{"formula": "α-quartz SiO2", "sg": "P3221, #154", "case": "Pb-on-Si substitution", "xc": "DD-RSH-CAM", "remark": "a charge may not be stable; the carriers may be the host's own; a further charge may be stable", "most positive stable charge [e]": 2}
{"formula": "pristine Pt(111)", "case": "inhibitor layer of butylphosphonic acid (bound by BuPO3H2 → PC4H10O3* + ½ H2), 1.67 nm² cell", "xc": "r2SCAN+rVV10", "remark": "this method missed its lab check on layers' densities and losses; the full layer is bonded otherwise than a lone molecule", "saturation coverage θ_sat (filled until no sites remain or further molecules gain over 0.6 eV less than the first) [molecules per nm²]": 4.8}
{"formula": "underdense amorphous InGaZnO4 of density 4.75 g/cm³", "case": "O atom (bonded to 1 In, 1 Ga and 1 Zn; 3.18 Å from the defect) at an O vacancy holding two H (charge 0; as two H on metals; the missing O was bonded to 2 In and 1 Ga; nearest metals Ga at 1.9 Å, In at 2.3 Å, In at 2.3 Å, In at 3.5 Å and Zn at 4.0 Å)", "xc": "DFT (r2SCAN)", "remark": "such values missed their lab check; a learned potential made the glass; the sign means little, as η is near 1", "¹⁷O quadrupole coupling constant (C_Q) [MHz]": -4.13, "asymmetry parameter η of the electric field gradient tensor": 0.92}
{"formula": "Cl-terminated Si(100)-(2×1), one Cl per dimer atom", "case": "etch step (*Si)SiCl3 → *SiCl + SiCl2(g) (SiCl2 leaving; once the site has reacted with 2 Cl2), 1.18 nm² cell", "xc": "r2SCAN+rVV10", "remark": "includes the strain of a crowded layer", "zero-point correction to the activation barrier [eV]": -0.03, "ZPE(separated products) − ZPE(reactants) [eV]": -0.06}
{"formula": "reaction CH2OH(a) → CHOH(a) + H(a) on PtSi(011), Si termination, b < a < c axis convention", "xc": "harmonic transition-state theory on optB88-vdW//rev-vdW-DF2", "remark": "the same calculation in rev-vdW-DF2 missed its lab check on barriers; the barrier may be too low, as DFT didn't follow the whole path", "log10 of the rate constant of the forward reaction in s⁻¹ at 200 °C": -0.1, "log10 of the rate constant of the forward reaction in s⁻¹ at 300 °C": 2.1, "log10 of the rate constant of the forward reaction in s⁻¹ at 400 °C": 3.7, "log₁₀(k_−1/s⁻¹), reverse step, per site with θ = 1 for each reacting adsorbate, T = 300 °C": 5.1}
{"formula": "regular germanium-germanium bond close to the Ge(001)/nitrided GeO2 interface", "case": "1.1 Å into the Ge from interface 2, total charge 0, reaction: among the atoms of Ge-Ge + HF, a step that breaks Ge-Ge and F-H and forms Ge-H, Ge-H and Ge-F", "xc": "RPBE", "remark": "one path at one site in one model; a more direct path may be much lower; not checked against measurements", "E_TS − E_IS [eV]": 1.66, "energy of the transition state relative to the final state [eV]": 0.97}
{"formula": "Os", "sg": "P63/mmc, #194", "case": "free-standing (0001) slab, 1.73 nm thick,, 8 atomic layers, 300 K, current along [11-20]", "xc": "PBEsol on rescaled r2SCAN geometries", "remark": "not checked against measurements", "width-normalised Sharvin conductance G_Sh/W [G₀/nm]": 29.9, "Sharvin conductance per unit area [×10¹⁵ S/m²]": 1.34, "ratio of ballistic conductance per cross-sectional area to that of the bulk": 1.13, "electrical conductivity normalized to the bulk value for the same constant relaxation time": 1.01}
{"formula": "(001)-oriented polar orthorhombic Hf0.5Zr0.5O2 (space group Pca2_1) between short-circuited boron-terminated ZrB2(0001) electrodes", "case": "8 cation planes thick, ordered alloy, AlB2-type ZrB2 strained to fit the film, abrupt single-domain model, polarization counted from cubic fluorite, planes counted from the interface that the polarization points away from", "xc": "r2SCAN+rVV10", "remark": "not checked against measurements", "mean Bader charge per cation in cation plane 1 [e]": 2.54, "mean Bader charge per cation in cation plane 2 [e]": 2.67, "mean Bader charge per cation in cation plane 3 [e]": 2.67, "mean Bader charge per cation in cation plane 4 [e]": 2.67, "mean Bader charge per cation in cation plane 5 [e]": 2.67, "mean Bader charge per cation in cation plane 6 [e]": 2.67}
{"formula": "sapphire (Al2O3)", "case": "N-on-O substitution paired with a H interstitial, charge 0, atom: N with 1 H at 1.02 Å and 4 Al at 1.88 to 2.03 Å, part of the defect", "xc": "DFT (r2SCAN)", "ground-state Bader charge of N [e]": -2.02}
{"formula": "thermal atomic layer deposition of Mo on Mo(110) using MoO2I2, O2 and CH3OH, pulsed in that order", "case": "doses: 10 Pa for 2 s then 100 Pa for 10 s then 100 Pa for 10 s, with 5 s purges", "xc": "a mean-field microkinetic model on optB88-vdW//rev-vdW-DF2 (worse than guessing on published processes)", "remark": "this model missed its lab check; saturation is unsure, as dense layers rebuild the surface; no growth of Mo, with solid MoO2 favoured; that may be false, as this functional puts deposition too far uphill", "net number of Mo atoms deposited per unit area per cycle at 100 °C [atoms/nm²]": 0.00, "net number of Mo atoms deposited per unit area per cycle at 200 °C [atoms/nm²]": 0.00, "net number of Mo atoms deposited per unit area per cycle at 300 °C [atoms/nm²]": 0.00, "net number of Mo atoms deposited per unit area per cycle at 400 °C [atoms/nm²]": 0.00}
{"formula": "pristine (111) face of Cu2O", "case": "ordered monolayer of the alcohol C4H10O (R-OH → RO* + H*, R = butyl, H* on a surface anion), 4.84 molecules per nm², 3 per cell", "xc": "rev-vdW-DF2", "remark": "this kind of calculation missed its lab check; a non-stoichiometric surface may be more stable; not every molecule is bonded to the surface; protons moved, so the layer isn't quite the equation's product; includes a rearrangement of the surface", "molecular layer thickness, taken as the vertical distance from the uncoated surface's top atom to the layer's top atom, H not counted [Å]": 5.6}
{"formula": "monoclinic HfO2", "sg": "P21/c, #14", "case": "Re-on-Hf substitution, in its lowest form at each charge", "xc": "hybrid DFT (HSE06)", "remark": "not checked against measurements", "transition level ε(+1/0) measured from the VBM [eV]": 2.95, "linear pressure coefficient of ε(+1/0) − E_VBM [meV/GPa]": 31, "pressure coefficient of the (+1/0) transition level relative to the conduction band, as depth below the CBM [meV/GPa]": -30}
{"formula": "pristine (100) surface of TiN", "case": "reaction Hf(MeCp)2Me(OMe) → Hf(MeCp)2Me* + OMe* (Hf(MeCp)2Me(OMe) = methoxo(methyl)bis(methylcyclopentadienyl)hafnium), 1.16 nm² cell, gas at 10 Pa", "xc": "transition-state theory on optB88-vdW//r2SCAN+rVV10", "remark": "r2SCAN+rVV10 missed its lab check on sticking probabilities; with estimated vibrations", "log k (base 10, k in s⁻¹) for the surface reaction from the adsorbed state at 250 °C": 3.0}
{"formula": "amorphous Si3N4", "case": "one Ne atom, at one cell's bottleneck, in a ring of 5 Si and 5 N atoms, centred 1.69 Å from the nearest atom of the undisturbed glass, closest contact Ne to N 2.07 Å", "xc": "rev-vdW-DF2 on r2SCAN+rVV10 geometries", "remark": "not checked against measurements; a learned potential made the glass", "E_a for permeation (highest transition state on the easiest route through the glass vs. the free gas) [eV]": 4.21, "diffusion barrier (highest point on the lowest-barrier path through the glass, relative to the lowest-energy site) [eV]": 3.50}
{"formula": "5-atom copper nucleus on the surface of monolayer MoS2", "case": "unreacted with the surface", "xc": "DFT-PBEsol", "remark": "the same calculation in r2SCAN+rVV10 missed its lab check", "energy of the heaped or upright form less the flat-lying form [eV]": 0.00}
{"formula": "reaction Si2H6* + Br* → SiH3SiH2* + HBr* on Si-terminated C54-TiSi2(111) precovered with 8.8 Br per nm²", "case": "1.36 nm² cell", "xc": "optB88-vdW//rev-vdW-DF2", "remark": "the same calculation in rev-vdW-DF2 missed its lab check on clean surfaces' barriers; the layer has a lower arrangement that the search missed; the barrier may be too high, as the path starts above the reactants' lowest state; the surface itself rearranges; the layer rearranges into a lower form than its reference; the search may have missed a lower arrangement of the layer; may include a further rebuilding of the surface; the layer is metastable; it binds differently on the clean surface", "coverage-induced shift of the transition-state energy from its clean-surface value, both relative to the gas phase [eV]": 1.44}
{"formula": "freestanding (001)-oriented brookite (Pbca) TiO2 film 6 cation layers thick", "case": "indexed on a 9.2 × 5.4 × 5.1 Å cell, with 1 NH3 taken up on each face per 50 Å² cell", "xc": "one-shot HSE06 on r2SCAN+rVV10 orbitals and geometries", "remark": "this method missed its lab check; sensitive to the arrangement of H; the k-mesh can miss a band edge", "IE from the bulk valence band edge (two-face mean) [eV]": 7.08}
{"formula": "gaseous InMeF2⁺", "case": "doublet, cation of: difluoro(methyl)indium", "xc": "ωB97X-D3(BJ)", "ZPE correction [eV]": 1.015, "lowest vibrational frequency in the harmonic approximation [1/cm]": 80, "harmonic wavenumber of the highest-frequency mode [1/cm]": 3246}
{"formula": "InP", "sg": "F-43m", "case": "Mn on In's site at the antiphase boundary on (110), after sliding sideways from the ideal structure, charge -1", "xc": "DFT (r2SCAN)", "remark": "not checked against measurements", "E_seg at the site nearest the fault plane, negative for binding [eV]": 0.361, "segregation energy at the lowest-energy site near the fault (negative = bound) [eV]": -0.052}
{"formula": "Pb-doped monoclinic HfO2 (P21/c) with Pb on 6.25% of cation sites and charge-compensating vacancies on 3.12% of O sites", "case": "stress-free, one quasi-random Hf30Pb2O62 cell", "xc": "DFT (r2SCAN)", "remark": "not checked against measurements", "ε_∞ (mean)": 4.69}
{"formula": "H2PO4⁻ attack on a TaO(OH)2-OTaO(OH)2 cluster representing Ta2O5 with Ta–O bond rupture in aqueous medium", "case": "3 further explicit waters, etchant at 1 mol/L, a path on which the metal first binds the new group", "xc": "PBE0-D3(BJ)/SMD//B3LYP-D4", "remark": "this method missed its lab check; rough, as its top isn't a saddle; the metal has fewer neighbors than in many solids, so may react far more easily than its film; the metal may hold too few waters; ωB97M-V's barriers on metals are below measured ones; forms with a further bridge, which can be much lower, were left out", "Gibbs free energy of activation ΔG‡ at 25 °C for the greatest climb from the reactants or any previously reached minimum [kJ mol⁻¹]": 47.5, "log10 of the Eyring rate constant per bond (s⁻¹) at 25 °C and 1 M etchant": 4.5}
{"formula": "reactant complex of the gas-phase reaction HfCp2Cl2 + Si(NH2)4 → Hf(NHSi(NH2)3)CpCl2 + CpH", "case": "singlet; second reactant: a molecular model of an amino group; surface modeled: silicon nitride", "xc": "ωB97X-D3(BJ)", "H–C separation for the bond created by the reaction [Å]": 3.14, "Mayer bond order of the H–C bond formed in the reaction": 0.00}
{"formula": "reaction Ru(CH2CHCH2)2(cod)* → Ru(cyclo[CCH2CH2CHCHCH2CH2CH])(CH2CHCH2)2* + H* on Ru(0001)", "case": "cod: 1,5-cyclooctadiene", "xc": "r2SCAN+rVV10//rev-vdW-DF2", "remark": "this method puts whole depositions too far uphill", "energy of reaction with all species adsorbed separately [eV]": -2.75}
{"formula": "CH2NH on Si-terminated NiSi2(111)", "xc": "detailed balance with unit sticking on RPBE//rev-vdW-DF2", "remark": "the same calculation in rev-vdW-DF2 missed its lab check on binding energies", "base-10 logarithm of the desorption rate constant in s⁻¹ at 200 °C": 9.7, "base-10 logarithm of the desorption rate constant in s⁻¹ at 300 °C": 11.0, "base-10 logarithm of the desorption rate constant in s⁻¹ at 400 °C": 11.9}